DFT results

VCu3 (space group Fm-3m) | PET-OMat-S (machine-learned potential) | stiffness matrix element C44: 113.6 GPa | ν (Hill average): 0.353
In6GaAs7 (space group R3), keeping the In6GaP7 lattice | MACE-MPA-0 (machine-learned potential) | stiffness matrix element C44: 17.29 GPa | ν (Hill average): 0.390 | longitudinal wave velocity of the polycrystalline aggregate: 4.329 km s⁻¹ | speed of sound (shear waves, polycrystal): 1.841 km s⁻¹ | Debye temperature Θ_D from the average sound velocity: 209.6 K
Hg2Cd3S3Te2 (space group R3m) | r2SCAN meta-GGA | stiffness matrix element C44: 11.79 GPa | ν (Hill average): 0.368 | longitudinal wave velocity of the polycrystalline aggregate: 3.322 km s⁻¹ | speed of sound (shear waves, polycrystal): 1.518 km s⁻¹ | Debye temperature Θ_D from the average sound velocity: 165.2 K
ordered Ag2Te0.5Se2.5 (space group I4/m) | MACE-MPA-0 (machine-learned potential) | stiffness matrix element C44: 13.11 GPa | ν (Hill average): 0.342 | longitudinal wave velocity of the polycrystalline aggregate: 3.201 km s⁻¹ | speed of sound (shear waves, polycrystal): 1.569 km s⁻¹ | Debye temperature Θ_D from the average sound velocity: 186.0 K